With PBEsol, we obtain for SnSiSe4 (C2, monoclinic) (+1% biaxial strain in the (001) plane, other dimensions held) a computed E_g of 0.94 eV.